Q: What does DFT (PBEsol) give for a two-dimensional structure of SnMg2Br6 (-0.8% in-plane biaxial strain)?
A: The ionisation energy is 6.2 eV.

Task: estimate the GFN1-xTB (tight binding) result for a two-dimensional structure of molybdenum disulphide (MoS2) (ε_xx = +3%, other strain components zero, x ∥ shortest lattice vector) (remark: without LO-TO splitting).
Answer: ω_max(Γ) 400 cm⁻¹

Task: estimate the HSE06@PBE result for tetragonal InYF6 (P4/mmm, No. 123) (+0.75% isotropic strain within the (110) plane).
Answer: calculated E_g^dir 7.188 eV

Task: estimate the PBE+U result for hexagonal Al3CoGd2 (P63/mmc, No. 194).
Answer: a-axis lattice constant 5.569 angstrom and c-axis length 8.578 angstrom

Task: estimate the rSCAN result for C15 Ni2Sc.
Answer: calculated band-gap energy 0.0 eV

Q: What does PET-OMat-S (machine-learned potential) give for tetragonal CrHfC2 (P4/mmm, No. 123) (remark: not the ground state)?
A: The volume per atom is 11 Å³ per atom.

Q: What does DFT (PBEsol) give for Pt2SiGe (Pmc21) (+1.5% uniaxial strain along [100])?
A: The volume per atom is 16 Å³ per atom.

Q: What does Tersoff (force field) give for trigonal Ge5Si3 (P3m1, No. 156) (+1% isotropic strain within the (0001) plane)?
A: The volume per atom is 22 Å³ per atom.

Q: What does PET-OMat-S (machine-learned potential) give for Si2CGe (R3m)?
A: The volume per atom is 16 Å³ per atom.

Q: What does PBE+D3(BJ) give for rhombohedral MnPbI4 (R-3m, No. 166)?
A: The elastic stiffness constant C33 is 22.99 GPa, the elastic stiffness constant C44 is 6.30 GPa, the largest atomic spin magnetic moment is 4.472 μB and the ν_H is 0.280.

Task: estimate the DFT (PBEsol) result for wolframite-type scandium niobate.
Answer: effective mass of electrons 1.67 m0

Task: estimate the PET-OMAD-S+D3(BJ) (machine-learned potential) result for monoclinic MgCdCl4 (C2/m, No. 12).
Answer: formation energy per atom -1.6 eV/atom

Task: estimate the DFT (PBE) result for orthorhombic Ca3AsSb (Pmm2, No. 25) (+1% isotropic strain within the (001) plane).
Answer: volume per atom 37 Å³ per atom

Task: estimate the PBE+D3(BJ) result for monoclinic aluminium chloride (AlCl3) (C2/m, No. 12) (-1.5% isotropic strain within the (001) plane) (remark: without LO-TO splitting).
Answer: ω_max(Γ) 452 cm⁻¹

Q: What does DFT (PBE) give for tetragonal zirconium dioxide (ZrO2) (P42/nmc, No. 137) ([001] axis strained by +1%, remaining dimensions unchanged)?
A: The strain energy is 0.765 meV atom⁻¹ and the uniaxial tensile stress (negative in compression) is 2.387 GPa.

Q: What does DFT (r2SCAN) give for orthorhombic FeMnCsF6 (Imma, No. 74)?
A: The magnetization M is 0.0 μB per atom.